Simulation summary

Within DFT-r2SCAN, Au4SrSb (F-43m) is found to have a plasma frequency ω_p of 3.53 eV, a Fermi velocity v_F (rms) of 5.49 ×10⁵ m/s and a ρλ of 22.0 ×10⁻¹⁶ Ω m². Within DFT-r2SCAN, Al4Cu2Pd (I4/mmm) is found to have a real part of the dielectric function at 633 nm of 0.05 and an imaginary part of the relative permittivity at 633 nm of 28. Within DFT-r2SCAN, Nb2Ni2Sn (Cmmm) is found to have an occupation n_5p per Sn atom of 2.9 and an E_F-referenced center of mass of the occupied Sn 5p partial DOS of -3.86 eV. Pt3RhSb8 (R-3) was studied in DFT-r2SCAN, where its minimum Rh–Sb interatomic distance equals 2.65 Å and its minimum Pt–Sb interatomic distance equals 2.69 Å. Li3MnFe2B3O9 (P1) was studied in r2SCAN+U, where its volume equals 9.9 Å³ per atom. ZnRh2La2 (P4/mbm) was studied in DFT-r2SCAN, where its wavelength of the dip in reflectivity equals 630 nm and its reflectance R(λ_dip) equals 55 %. Within r2SCAN+rVV10, K4SbBr (C2/c) is found to have an occupation n_4p per Br atom of 5.8 and an occupied Br 4p band center relative to the valence band maximum of -4.23 eV. CuAgAsS4 (I-4) was studied in DFT-r2SCAN, where its principal EFG component V_zz at the Ag site equals 3.05 ×10²¹ V/m², its quadrupole asymmetry parameter for silver equals 0.00, its principal EFG component V_zz at the Cu site equals -3.61 ×10²¹ V/m², its quadrupole asymmetry parameter for copper equals 0.00, its unsigned quadrupole coupling constant (QCC) of Cu equals 19.2 MHz and its highest-frequency Cu NQR line equals 9.60 MHz.